Computed values

compound & space group & system & method & remark & result & measured \\
\hline
tetragonal thulium cadmium germanide Tm2CdGe2 & P4/mbm & - & r²SCAN & - & bulk modulus B0 86 GPa & - \\
tetragonal strontium ruthenium boride SrRuB & P4/nmm & - & vdW-DF3-opt2 & - & volume 23 Å3/atom & - \\
Mg2GeO4 & R-3 & - & HSE & - & calculated smallest direct gap 5.29 eV; calculated E_gap with SO coupling 5.27 eV; density ρ 3.29 g/cm3; decomposition energy (negative if stable) 24 meV atom⁻¹ & Mg2GeO4 (olivine, Pnma): density 4.029 g/cm³ (single crystal, 298 K); Mg2GeO4 (spinel, Fd-3m): optical gap 5.1 eV (film, spectroscopic ellipsometry) \\
monoclinic magnesium zinc selenide Mg4ZnSe5 & P21 & temperature: 900, bands: hse06, carriers: electrons, doping: 19 & AMSET without the carriers' screening of phonons (r²SCAN's bands fitted to HSE06's, with spin-orbit coupling) & - & electron mobility at 900 K (AMSET) 40 cm²/Vs; μe (AMSET, 900 K, second-best axis) 41 cm²/Vs; fraction of electron scattering due to polar phonons in the pure crystal at 900 K 96 %; polar optical phonon scattering rate of electrons in the pure crystal at 900 K 191.3 per ps; AMSET-calculated mobility at 900 K for an electron concentration of 10¹⁹ cm⁻³ 34 cm²/Vs; n-type electrical conductivity from AMSET at a carrier density of 10¹⁹ cm⁻³ and T = 900 K 55 S/cm & - \\
monoclinic As1 Se2 & C2 & - & HSE & - & calculated smallest direct gap 1.87 eV & - \\
cubic Hf2PtCu intermetallic & Fm-3m & - & r²SCAN, with independent particles & - & film extinction coefficient at 248 nm 2.20; film refractive index at 248 nm 2.54 & - \\
Zr2GaC & P63/mmc & - & r²SCAN & - & G 95 GPa; Young modulus 231 GPa & - \\
orthorhombic sodium palladium oxide Na2PdO2 & Immm & - & Boltzmann equation in r²SCAN & - & off-diagonal share of the lattice thermal conductivity at 300 K from r2SCAN Boltzmann transport 0.72 %; κL,max/κL,min at 300 K (r2SCAN, BTE) 5.20; smallest eigenvalue of the κL tensor at 300 K (r2SCAN-BTE) 8.65 W/(m K); mean fractional phonon linewidth at T = 300 K from r²SCAN Boltzmann transport calculations 1.36 %; average lattice thermal conductivity at 300 K from the Boltzmann transport equation with r2SCAN 21.60 W/(m K) & - \\
cubic zirconium nickel antimonide Zr3Ni3Sb4 & I-43d & - & Meep, on r²SCAN+rVV10 with the gap of HSE06 & - & extinction ratio of the wire grid at 193 nm 22.0 dB; pass-axis transmittance of the wire grid at 193 nm 32 % & - \\
triclinic In5 Pb1 Sb3 Te1(2-10) surface & P1 & - & r²SCAN+rVV10 & - & surface formation energy 0.5 J/m2 & - \\
tetragonal As2 In1 Te1 & P4/mmm & - & r²SCAN+rVV10 & - & density ρ 6.66 g/cm3; decomposition energy (negative if stable) 238 meV atom⁻¹; cohesive energy 2.81 eV per atom; N(EF) 0.40 per eV per atom & - \\
tetragonal As1 In2 Se1 & P4/mmm & - & phonons alone in r²SCAN, at 300 K & - & electron MFP at 300 K (r²SCAN, incl. SOC correction if any) 12.1 nm; phonon contribution to the electrical resistivity at 300 K at the r2SCAN level, with any spin-orbit coupling (SOC) correction included 14.25 μΩ·cm & - \\
triclinic samarium palladium oxide Sm4PdO7 & P-1 & - & r²SCAN & 4f moments left out & magnetic moment 0.0 μB/atom & - \\
Sc2BiSe & R-3m & - & r²SCAN+rVV10 & - & ωp,a 4.04 eV; b-axis plasma frequency 4.04 eV; c-axis plasma frequency 2.92 eV; maximum plasma frequency over all directions 4.04 eV & - \\
orthorhombic AlAsO3 (aluminium arsenite) & Pnma & (010) surface & r²SCAN+rVV10 & - & IP 5.2 eV & - \\
1T-SnSeS & - & - & Boltzmann equation in r²SCAN+rVV10 & - & off-diagonal share of the lattice thermal conductivity at 300 K from r2SCAN Boltzmann transport 1.00 %; κL,max/κL,min at 300 K (r2SCAN, BTE) 6.40; smallest eigenvalue of the κL tensor at 300 K (r2SCAN-BTE) 1.87 W/(m K); mean fractional phonon linewidth at T = 300 K from r²SCAN Boltzmann transport calculations 2.10 %; r²SCAN+rVV10 κl,avg at T = 300 K 8.6 W/(m K) & - \\
monoclinic ScP3O9 (scandium metaphosphate) & Cc & (110) surface & r²SCAN & may be polar & surface formation energy 1.5 J/m2 & - \\
wurtzite-derived Zn2PN3 & - & - & strained cells' levels (r²SCAN, without spin-orbit coupling) & - & conduction-band deformation potential 7.7 eV & - \\
cubic zinc beryllium selenide ZnBe3Se4 & P-43m & - & phonons at Γ and the response to a field (r²SCAN+rVV10) & - & total (electronic + ionic) dielectric constant passed to AMSET 8.0; effective polar-optical-phonon (POP) energy 53 meV & - \\
InSiTe & R-3m & - & r²SCAN+rVV10 & - & volume 30 Å3/atom & - \\
rhombohedral sodium bismuth selenide NaBiSe2(21-34) surface & R-3m & - & r²SCAN+rVV10 & - & surface formation energy 0.5 J/m2 & - \\
cubic Sc3TaRu4 intermetallic & Im-3m & (321) surface & r²SCAN & - & surface formation energy 2.5 J/m2 & - \\
cubic palladium selenide Pd3Se4 & Fd-3m & - & r²SCAN & - & calculated E_gap 0.0 eV & - \\
rhombohedral MoF3 (molybdenum(III) fluoride) & R-3c & - & r²SCAN+U & - & E_f -2.8 eV per atom & - \\
cubic CaIn7 intermetallic & Fm-3m & - & r²SCAN & - & room-temperature resistivity 22 μΩ·cm & - \\
Fe3Co4 & I4/mmm & - & GGA-PBEsol & - & average current spin polarisation with electron–phonon scattering alone 96 %; largest phonon-limited transport spin polarisation along any direction 98 %; absolute value of the average spin polarisation of the phonon-limited current 96 %; phonon-limited electrical resistivity at 300 K in the lowest-resistivity direction 2.33 μΩ·cm & - \\
tetragonal gallium tin telluride Ga2SnTe & I-42d & - & r²SCAN & - & density ρ 5.35 g/cm3; decomposition energy (negative if stable) 36 meV atom⁻¹; cohesive energy 2.99 eV per atom & - \\
monoclinic calcium lanthanum ruthenium oxide Ca2LaRuO6 & Pc & temperature: 300, mass of: Ca, mass: 76.5 & Boltzmann equation in r²SCAN, with Ca's mass set to 76.5 & - & mean phonon Γ/ω at 300 K (r2SCAN BTE, atomic mass of one species altered) 3.31 %; off-diagonal share of the phonon thermal conductivity at 300 K from r2SCAN Boltzmann transport with one atomic species assigned a different mass 18.54 %; four-phonon scattering fraction for heat-carrying modes at 300 K from the Boltzmann transport equation with r2SCAN and an altered atomic mass for one element 13.6 %; Λ50 at 300 K (phonon BTE, r2SCAN, mass of one element changed) 34.1 nm & - \\
double perovskite strontium nickel tungstate & I4/m & - & the spin-polarised Bethe-Salpeter equation (on G0W0's levels from HSE06) & - & lowest d-d exciton energy (BSE) 1.41 eV & - \\
orthorhombic Ag2 Ge1 Ra1 S4 & I222 & element: Ge & r²SCAN+rVV10, harmonic & - & RMS displacement of Ge along one axis at 298 K (r2SCAN+rVV10) 0.1016 Å & - \\
monoclinic NaCuO2 (sodium cuprate(III)) & C2/m & - & Meep, on r²SCAN+U with the gap of HSE06 & - & wire-grid polarization extinction ratio (PER) at 365 nm 2.9 dB; TM transmittance of the wire grid at 365 nm 91 % & - \\
orthorhombic Mn3Fe intermetallic & Pmmm & - & r²SCAN & - & G 55 GPa; Young modulus 135 GPa & - \\